Computed values

Task: estimate the DFT-PBEsol result for RhIr9Nb2 (P4/mmm).
Answer: formation energy -0.38 eV/atom

Q: What does rVV10 give for Ti2ZrSe6 (C2/m)?
A: The formation energy is -1.13 eV/atom.

Q: What does r²SCAN+SOC give for GaInP2 (Cm) (remark: doubtful: it includes the strain energy of another functional's geometry)?
A: The formation energy is -0.43 eV/atom.

Q: What does DFT-HSE06 give for AgCo (P3m1) (remark: doubtful: it includes the strain energy of another functional's geometry)?
A: The formation energy is 0.11 eV/atom.

Q: What does DFT-HSE06 give for ZnFe4Hf5 (P4/mmm) (remark: doubtful: it includes the strain energy of another functional's geometry)?
A: The formation energy is 0.05 eV/atom.

Q: What does r²SCAN+D3(BJ) give for AuPtSc (I4mm)?
A: The formation energy is -1.00 eV/atom.

Q: What does MACE-MPA-0 (machine-learned potential) give for AgCd3Sc8 (C2/m)?
A: The formation energy is -0.17 eV/atom.

Task: estimate the OFR2 result for Au4HfSc (P4/mmm) (remark: doubtful: it includes the strain energy of another functional's geometry).
Answer: formation energy -0.75 eV/atom

Q: What does DFT-PBEsol give for YPt2Ga (P63/mmc)?
A: The formation energy is -1.05 eV/atom.

Q: What does r²SCAN+rVV10 give for FeSnMgF6 (C2) (remark: doubtful: it includes the strain energy of another functional's geometry)?
A: The formation energy is -2.82 eV/atom.

Task: estimate the BLYP result for SnSi3C (Cm) (remark: doubtful: it includes the strain energy of another functional's geometry).
Answer: formation energy 0.44 eV/atom

Task: estimate the DFT-PBEsol result for SnGeC4Si2 (I-4).
Answer: formation energy 0.19 eV/atom